Simulation summary

amorphous Al2O3 with 7.2 OH per nm², reaction [C5H7O2]* + Mo(MeCp)(CO)2(NO) → [C5H7O2]Mo(MeCp)(CO)(NO)* + CO (Mo(MeCp)(CO)2(NO) = dicarbonyl(methylcyclopentadienyl)(nitrosyl)molybdenum) at a full inhibitor layer of acetylacetone (enol) (bound by Hacac + OH* → C5H7O2* + H2O; 3.6 per nm²), less one molecule per cell,, 1.11 nm² cell, gas at 10 Pa / transition-state theory on optB88-vdW//r2SCAN+rVV10 (remark: not checked against measurements; an unconfirmed saddle; one patch of a glass that a learned potential made; the slab has a lower form; with estimated vibrations) / lg(k/s⁻¹) for the reaction starting from the adsorbed state, 250 °C: -12.5
In2 Sr1 [P63/mmc, no. 194], at the r2SCAN equilibrium geometry / LAK / ballistic-limit conductance per cross-sectional area, current crossing the (0001) plane: 0.0386 ×10¹⁵ S/m² / ballistic-limit conductance per cross-sectional area, current crossing the (10-10) plane: 0.0665 ×10¹⁵ S/m² / ballistic-limit conductance per cross-sectional area, current crossing the (11-20) plane: 0.0672 ×10¹⁵ S/m² / ballistic-limit conductance per cross-sectional area, current crossing the (10-11) plane: 0.0620 ×10¹⁵ S/m²
α-Si3N4 [P31c], interstitial K / DD-RSH-CAM / nearest-neighbour K–N distance, charge state +1: 2.45 Å
the reaction IrH(CO)2* → Ir(CO)2* + H* on Ir(111) / r2SCAN+rVV10//rev-vdW-DF2 (remark: the same calculation in rev-vdW-DF2 missed its lab check) / reaction barrier measured from the adsorbed reactant: 0.18 eV
O adlayer on the Si-terminated Mo3Si(110) surface, cell cross-section 1.35 nm^2 / optB88-vdW//rev-vdW-DF2 (remark: not checked against measurements; the surface itself rearranges; lies above a mixture of thinner and denser layers in rev-vdW-DF2) / mean energy of formation per adsorbate from O2(g) at 17.7 per nm²: -3.08 eV
*CH3OH + *Br → *CH3O + *HBr on Mo(321) / harmonic transition-state theory on r2SCAN+rVV10//rev-vdW-DF2 (remark: the same calculation in rev-vdW-DF2 missed its lab check on barriers) / log10(kf/s⁻¹) at 200 °C, per site at unit coverages: 0.7 / log10(kf/s⁻¹) at 300 °C, per site at unit coverages: 2.8 / log10(kf/s⁻¹) at 400 °C, per site at unit coverages: 4.3 / log10 of the reverse reaction rate per site in s⁻¹ at unit coverages and 300 °C: 11.3
Si–N bond cleavage by F⁻ in the silicon nitride cluster model SiF3-NH2 in aqueous solution, with 3 extra explicit water molecules and 1 M etchant, via an associative route / ωB97M-V/SMD//B3LYP-D4 (remark: this method missed its lab check) / ΔG of the product complex vs. separated reactants (25 °C): -57.6 kJ/mol
bixbyite indium oxide, Ni atom occupying an In lattice site, most stable configuration of each charge state / HSE06 (remark: the supercell may bias an open shell's anisotropy; not checked against measurements) / variation in defect formation energy with Fermi level at the top of the valence band, charge state -1, isotropic volume change of -1.5%: -79 meV / variation in defect formation energy with Fermi level at the top of the valence band, charge state -1, isotropic volume change of +1.5%: 71 meV / change in defect formation energy at -2% biaxial strain in the (001) plane, most favorable orientation, charge state -1, Fermi level at the VBM: -152 meV / change in defect formation energy at +2% biaxial strain in the (001) plane, most favorable orientation, charge state -1, Fermi level at the VBM: 59 meV / formation energy at -1% strain under [110] uniaxial stress relative to the unstrained crystal, charge state -1, energetically most favourable orientation, Fermi level at the valence band maximum: -28 meV / formation energy at +1% strain under [110] uniaxial stress relative to the unstrained crystal, charge state -1, energetically most favourable orientation, Fermi level at the valence band maximum: 10 meV
AlN(0001) with a mixed 3:1 NH2:NH3 termination, one group on every top Al atom, bis(tert-butylimido)bis(dimethylamido)molybdenum adsorbed, simulation cell cross-section 1.00 nm² / HSE06-D3(BJ)//r2SCAN+rVV10 (remark: not checked against measurements; crowded by its periodic images; the polar slab has an unscreened field) / ΔE_ads for the molecularly adsorbed state (negative = stable): -1.03 eV
isolated system of two neutral molybdenum atoms, lowest electronic state found, classical scattering by the repulsive part of the potential, Mo striking Mo at rest, by laboratory energy / scalar-relativistic r2SCAN (remark: not checked against measurements) / nuclear stopping cross section per target atom at a projectile energy of 200 eV: 435 eV Å² / nuclear stopping cross section per target atom at a projectile energy of 600 eV: 888 eV Å² / nuclear stopping cross section per target atom at a projectile energy of 2000 eV: 1740 eV Å² / nuclear stopping cross section per target atom at a projectile energy of 6000 eV: 2750 eV Å²
Cu [Fm-3m], open step along [11-2] on the (111) surface, unreconstructed, one layer high, from the vicinal (132) surface with terraces 5.0 Å wide / PBEsol (remark: the same calculation in r2SCAN+rVV10 missed its lab check) / E_step per period along the step: 631 meV / formation energy per unit length of step edge: 144.4 meV/Å
polar o-phase (Pca21) HfO2 (110) film with 16 layers of metal ions and vacuum on both sides, polar c axis, bare surfaces / r2SCAN+rVV10 (remark: not checked against measurements) / layer-averaged bond length for cation layer 7 (layer 1 outermost, both faces averaged): 2.130 Å / layer-averaged bond length for cation layer 8 (layer 1 outermost, both faces averaged): 2.130 Å